DFT results

RPBE gives diffusion of the pair of substitutional Cu and a vacancy on Ti sites along the Σ13 (510)[001] symmetric tilt grain boundary in rock-salt TiN (remark: not checked against measurements) an energy of the defect at the boundary minus that of the same defect in bulk TiN of -1.37 eV.